Computed values

| Crystal | Case | Functional | Remark | Result |
|---|---|---|---|---|
| gas-phase ion-pair formation e⁻ + MeOH → CH2OH⁺ + H⁻ + e⁻ | parent molecule: methanol | ωB97M-V//ωB97X-D3(BJ) | not checked against measurements | thermochemical threshold at 0 K 10.76 eV |
| gaseous ZrCl4(OH2)⁺ | doublet, cation of: aquatetrachlorozirconium | ωB97X-D3(BJ) | - | net Hirshfeld charge on the Zr atom 0.68 e; lowest Hirshfeld (stockholder) charge at any one chlorine centre -0.08 e; max. Hirshfeld charge on one Cl atom 0.09 e; Hirshfeld charge on the aqua ligand 0.34 e; Hirshfeld spin population on the Zr atom 0.00; lowest integrated spin density on a single Cl atom (Hirshfeld partitioning) 0.00 |
| gaseous CoOF⁺ | quartet, cation of: fluorooxocobalt | ωB97X-D3(BJ) | a ground state's spin is unsure | zero-point energy 0.103 eV |
| the reaction HCOOH* → CHOH* + O* on Mo(110) precovered with 5.3 Br per nm² | 1.12 nm² cell | r2SCAN+rVV10//rev-vdW-DF2 | the same calculation in rev-vdW-DF2 missed its lab check on clean surfaces' barriers; the layer rearranges into a higher form than its reference, and a lower one may exist; the barrier may be too high, as the path starts above the reactants' lowest state | reaction barrier measured from the adsorbed reactant 0.42 eV |
| bare (110) face of tungsten | reaction C4H9* + H2 → C4H10 + H* at a full inhibitor layer of butanethiol (bound by BuSH → C4H9* + S* + ½ H2; 2.7 per nm²), 1.48 nm² cell | optB88-vdW//r2SCAN+rVV10 | r2SCAN+rVV10 missed its lab check on layers' densities and losses; a higher saddle may lie on the way | activation barrier from the adsorbed state 0.18 eV; E_TS relative to the separated reactants 0.07 eV; max ΔE‡ from a minimum on the path 1.06 eV |
| Si-N bond-breaking reaction in wet etching of silicon nitride by aqueous F⁻ (cluster model Si(NH2)F2-N(SiH3)2) | 3 further explicit waters, etchant at 1 mol/L, associative path | LC-ωPBE-D3(BJ)/SMD//B3LYP-D4 | this method missed its lab check; probably overstates the barrier, as another protonated group would leave first; ωB97M-V's Si-N barriers are far below those from measured etch rates | free energy of activation ΔG_act (25 °C, max. rise from reactants or any prior minimum) 68.1 kJ mol⁻¹; log₁₀(k_TST/s⁻¹) per bond (25 °C, [etchant] = 1 M) 0.9 |
| the reaction AlH3I* + TiI3* → TiHI3* + AlH2I* on Al-terminated γ-TiAl(110) | - | r2SCAN+rVV10//rev-vdW-DF2 | this method puts whole depositions too far uphill; a bond is so stretched that an adsorbate may be little more than its pieces; the slab's lower magnetic state isn't used | energy change of the surface reaction, each species adsorbed on its own -0.23 eV |
| reaction Si(CH3)(OCH(CH2N(CH3)2)(CH3))* → SiOCH(CH2N(CH3)2)(CH3)* + CH3* on Cu(111) | - | rev-vdW-DF2 | this method missed its lab check | reaction barrier measured from the adsorbed reactant 1.44 eV |
| (0001) LaF3 | reaction La* + 3 F* + HNMe2(g) → La vacancy + LaF2(NMe2)(g) + HF(g) at a top La atom (originally bonded to 9 F), 1.33 nm² cell | ωB97M-V//r2SCAN+rVV10 | r2SCAN+rVV10 missed its lab check on which materials etch | overall reaction energy per atom removed 8.03 eV |
| the reaction CH2CCHCH* → CH2CCHC* + H* on Ir(111) | - | rev-vdW-DF2 | not checked against measurements | energy change of the surface reaction, each species adsorbed on its own -0.01 eV |
| free-standing (101) slab of tetragonal (P42/nmc) HfO2 with 5 cation layers | indexed on a 3.6 × 3.6 × 5.2 Å cell, with 1 NH3 taken up on each face per 45 Å² cell | r2SCAN+rVV10 | not checked against measurements; it may have no barrier to the lower form; only metastable | average surface M–O_4c bond length 2.21 angstrom; mean Bader charge of 4-coordinate oxygen at the surface -1.34 e |
| gaseous SnMe2(OH)2 | name: dihydroxodimethyltin | ωB97M-V//ωB97X-D3(BJ) | - | ΔE_relax (cation, neutral geometry → cation geometry) -0.71 eV |